First-principles data

HSE06 + SOC gives holes in the valence band of BaYCuTe2S [Cmcm] a S at carrier concentration 1e+18 cm⁻³ and T = 600 K of 549 μV K⁻¹, a S at carrier concentration 1e+19 cm⁻³ and T = 600 K of 355 μV K⁻¹, a S at carrier concentration 1e+20 cm⁻³ and T = 600 K of 188 μV K⁻¹ and a S at carrier concentration 1e+21 cm⁻³ and T = 600 K of 59 μV K⁻¹.

HSE06 + SOC gives holes in W2Se3S [P-6m2] a S at carrier concentration 1e+18 cm⁻³ and T = 600 K of 585 μV K⁻¹, a S at carrier concentration 1e+19 cm⁻³ and T = 600 K of 390 μV K⁻¹, a S at carrier concentration 1e+20 cm⁻³ and T = 600 K of 200 μV K⁻¹ and a S at carrier concentration 1e+21 cm⁻³ and T = 600 K of 55 μV K⁻¹.